DFT results

## θ-Al2O3, Mg–Si complex (MgAl–SiAl), charge -1, spin 1/2, on the Al site with 4 O at a mean 1.77 Å and the Al site with 6 O at a mean 1.93 Å, about C1 symmetry, nucleus: O with 1 Si at 1.71 Å and 2 Al at 1.82 to 1.84 Å, 1.71 Å from the atom with the most spin
HSE06 results
remark: this charge is never the stable one
isotropic ¹⁷O hyperfine coupling a: -162 MHz
axial ¹⁷O hyperfine coupling b (A∥ = a + 2b): -14.9 MHz
quadrupole coupling eQVzz/h of ¹⁷O: 3.78 MHz
field-gradient asymmetry η: 0.79
net spin on the atom (in its Voronoi cell): 0.104 electrons
net s spin on the atom (in its PAW sphere): 0.017 electrons

## monoclinic HfO2 in P21/c, Sc on Hf's site next to interstitial Li, charge +1, spin 1/2, about C1 symmetry, nucleus: O with 1 Li at 2.14 Å, 1 Sc at 2.19 Å and 2 Hf at 2.21 to 2.27 Å, with the most spin
HSE06 results
isotropic ¹⁷O hyperfine coupling a: -45.8 MHz
axial ¹⁷O hyperfine coupling b (A∥ = a + 2b): -120 MHz
quadrupole coupling eQVzz/h of ¹⁷O: -14.0 MHz
field-gradient asymmetry η: 0.09
net spin on the atom (in its Voronoi cell): 0.802 electrons
net s spin on the atom (in its PAW sphere): 0.011 electrons

## monoclinic ZrO2 in P2_1/c, F–Sc complex (FO–ScZr), charge +1, spin 1/2, on the O site with 3 Zr at a mean 2.09 Å, about C1 symmetry, nucleus: O with 1 Sc at 2.16 Å and 2 Zr at 2.19 to 2.26 Å, with the most spin
PBEsol on HSE06 geometries results
isotropic ¹⁷O hyperfine coupling a: -17.2 MHz
axial ¹⁷O hyperfine coupling b (A∥ = a + 2b): -73.0 MHz
quadrupole coupling eQVzz/h of ¹⁷O: -8.21 MHz
net spin on the atom (in its Voronoi cell): 0.509 electrons

## ordered Hf0.5Zr0.5O2 in Pc, Sc–vacancy complex (ScHf–VO), polar orthorhombic phase, Hf and Zr in alternate (001) planes, charge 0, spin 1/2, on the O site with 2 Hf and 1 Zr at a mean 2.11 Å, about C1 symmetry, nucleus: O with 1 Hf at 2.03 Å, 1 Zr at 2.13 Å and 1 Sc at 2.14 Å, 3.15 Å from the atom with the most spin
DD-PBE0 on HSE06 geometries results
isotropic ¹⁷O hyperfine coupling a: -11.8 MHz
axial ¹⁷O hyperfine coupling b (A∥ = a + 2b): -2.80 MHz
quadrupole coupling eQVzz/h of ¹⁷O: 0.83 MHz
net spin on the atom (in its Voronoi cell): 0.041 electrons

## quartz (SiO2) in P3_221, N–Na complex (N_{O}–Na_{i}), charge +1, spin 1/2, about C1 symmetry, nucleus: O with 2 Si at 1.59 to 1.62 Å, 2.74 Å from the atom with the most spin
PBEsol on HSE06 geometries results
isotropic ¹⁷O hyperfine coupling a: -0.15 MHz
axial ¹⁷O hyperfine coupling b (A∥ = a + 2b): -3.58 MHz
quadrupole coupling eQVzz/h of ¹⁷O: -4.48 MHz
net spin on the atom (in its Voronoi cell): 0.020 electrons